Task: estimate the LDA result for a sheet of HfSSe (P-3m1) (1 layer) (remark: doubtful).
Answer: ionization energy 5.79 eV

Task: estimate the HSE06@PBE result for the Ga2Al2P3As (010) surface (Cm) (9.8 Å thick film).
Answer: ionization energy 5.95 eV